At the DFT-r2SCAN level, KYNi2P2 (space group P63/mmc) shows a calculated band gap of 0.0 eV.